DFT results

r²SCAN gives the (11-21) surface of Y3Ni2In3 in P-62m, No. 189 (half a layer of In termination above Y and, on the other side, half a layer of In termination above 2 Ni) a mean surface excess energy per unit area of 1.14 J m-2 and a mean tensile surface stress τ (in-plane average) of 0.6 N/m.

r²SCAN gives the (10-11) surface of NiAs-type CuSn in P6_3/mmc, No. 194 (Sn termination above Cu and, on the other side, Cu termination above Sn) a mean surface excess energy per unit area of 0.99 J m-2 and a mean tensile surface stress τ (in-plane average) of 0.4 N/m.

r²SCAN gives the (110) surface of Sr6Al7O16 in I-43d, No. 220 (half a layer of O termination above Sr, AlO, SrO (out of SrO2) and O and, on the other side, O (out of SrO2) termination above half a layer of O and Sr2Al) a mean surface excess energy per unit area of 1.20 J m-2 and a mean tensile surface stress τ (in-plane average) of 0.4 N/m.

r²SCAN gives the (0001) surface of HoAgPb in P63mc (ending in half a plane of Ho over Ag and, on the other side, ending in half a plane of Ho over Pb) a mean surface excess energy per unit area of 1.20 J m-2 and a mean tensile surface stress τ (in-plane average) of -0.6 N/m.

r²SCAN predicts that the (211) surface of Cu2ScO4 in I41/a (ending in O over ScO and, on the other side, ending in O over Cu) has a mean surface excess energy per unit area of 1.35 J m-2 and a mean tensile surface stress τ (in-plane average) of 2.7 N/m.

r²SCAN+rVV10 gives the (10-1) surface of AuRuTe4 in P2/m (ending in Te over Au and, on the other side, ending in Te over Ru) a mean surface excess energy per unit area of 0.70 J m-2 and a mean tensile surface stress τ (in-plane average) of 0.7 N/m.

r²SCAN gives the (001) surface of Ge5Si11 in Cm (ending in half a plane of Ge over Ge and Ge and, on the other side, ending in half a plane of Ge over Si, Si, Ge, Si, Si, Si, Si, Si and Si) a mean surface excess energy per unit area of 1.39 J m-2, a depth of empty surface states below the conduction band minimum of 0.59 eV and a mean tensile surface stress τ (in-plane average) of 1.5 N/m.

r²SCAN gives the (001) surface of PrAlGe in I41md (ending in Al over Pr and, on the other side, ending in Ge over Pr) a mean surface excess energy per unit area of 1.40 J m-2 and a mean tensile surface stress τ (in-plane average) of 2.1 N/m.

r²SCAN predicts that the (100) surface of La3Ni2In3 in C2/m, No. 12 (In termination above La and, on the other side, LaIn termination above In) has a mean surface excess energy per unit area of 0.68 J m-2 and a mean tensile surface stress τ (in-plane average) of 1.3 N/m.

r²SCAN gives the (001) surface of LaErS3 in P2_1/m, No. 11 (La termination above S and, on the other side, S termination above Er) a mean surface excess energy per unit area of 0.66 J m-2 and a mean tensile surface stress τ (in-plane average) of 0.7 N/m.

r²SCAN gives the (110) surface of Pd3Ag2S in P4_132, No. 213 (2 Ag (out of Ag2S) termination above 2 Ag and, on the other side, S (out of Ag2S) termination above 2 Pd) a mean surface excess energy per unit area of 1.01 J m-2 and a mean tensile surface stress τ (in-plane average) of 1.1 N/m.

r²SCAN predicts that the (100) surface of Ag3PdF7 in Cm, No. 8 (2 F termination above F) has a mean surface excess energy per unit area of 0.24 J m-2 and a mean tensile surface stress τ (in-plane average) of 0.6 N/m.

r²SCAN predicts that the (100) surface of Y2Hf2N3 in C2/m, No. 12 (half a layer of Y termination above Hf and, on the other side, half a layer of Y termination above N) has a mean surface excess energy per unit area of 2.20 J m-2 and a mean tensile surface stress τ (in-plane average) of 0.3 N/m.

r²SCAN predicts that the (100) surface of Sc2MnRh5B2 in P4/mbm, No. 127 (MnRh termination above Rh and, on the other side, Rh termination above B) has a mean surface excess energy per unit area of 2.27 J m-2 and a mean tensile surface stress τ (in-plane average) of 1.8 N/m.

r²SCAN gives the (01-12) surface of BiNi2SnO6 in R3 (ending in O over O and 2 Ni and, on the other side, ending in 2 O over BiSn) a mean surface excess energy per unit area of 0.98 J m-2 and a mean tensile surface stress τ (in-plane average) of 0.9 N/m.

r²SCAN gives the (001) surface of BaNi2S4 in P2_1/m, No. 11 (half a layer of BaS termination above BaS and, on the other side, half a layer of BaS termination above S) a mean surface excess energy per unit area of 0.55 J m-2, an E − E_VBM of occupied surface states of 0.11 eV, a depth of empty surface states below the conduction band minimum of 0.45 eV and a mean tensile surface stress τ (in-plane average) of 0.9 N/m.

r²SCAN predicts that the (100) surface of V6MnGa in Pm-3, No. 200 (V2Ga termination above V and, on the other side, V termination above V2Mn) has a mean surface excess energy per unit area of 2.51 J m-2 and a mean tensile surface stress τ (in-plane average) of 1.2 N/m.

r²SCAN predicts that the (110) surface of Er5Au2Bi in I4/mcm, No. 140 (Er2Bi2 termination above 2 Er and, on the other side, 2 Er termination above Au) has a mean surface excess energy per unit area of 1.18 J m-2 and a mean tensile surface stress τ (in-plane average) of 1.5 N/m.

r²SCAN predicts that the (0001) surface of Zr10Al6O in P-31m (ending in 2 Zr over Zr3Al3 and, on the other side, ending in Zr3Al3 over Zr2O) has a mean surface excess energy per unit area of 1.77 J m-2 and a mean tensile surface stress τ (in-plane average) of 1.4 N/m.

r²SCAN predicts that the (11-20) surface of LaRhSn in P-62m, No. 189 (Sn termination above 2 La and, on the other side, 2 Sn termination above 3 Rh) has a mean surface excess energy per unit area of 1.12 J m-2 and a mean tensile surface stress τ (in-plane average) of 1.3 N/m.

r²SCAN gives the (001) surface of Hf7TiO16 in P-1, No. 2 (2 O termination above 2 Hf, 2 O, 2 O, 2 Hf and 2 O and, on the other side, 2 O termination above HfTi) a mean surface excess energy per unit area of 1.58 J m-2, an E − E_VBM of occupied surface states of 0.21 eV and a mean tensile surface stress τ (in-plane average) of 1.9 N/m.

r²SCAN predicts that the (0001) surface of CaCu5-type YNi5 (YNi2 termination above 3 Ni and, on the other side, 3 Ni termination above YNi2) has a mean surface excess energy per unit area of 2.22 J m-2 and a mean tensile surface stress τ (in-plane average) of 1.3 N/m.

r²SCAN gives the (10-11) surface of YNiCu4 in P-6m2 (ending in half a plane of Cu over YCu2 and, on the other side, ending in half a plane of Cu over Cu and Ni) a mean surface excess energy per unit area of 1.72 J m-2 and a mean tensile surface stress τ (in-plane average) of 1.4 N/m.

r²SCAN gives the (101) surface of HfRhCu2 in I4/mmm, No. 139 (Hf termination above Cu and, on the other side, Cu termination above Rh) a mean surface excess energy per unit area of 2.41 J m-2 and a mean tensile surface stress τ (in-plane average) of 2.1 N/m.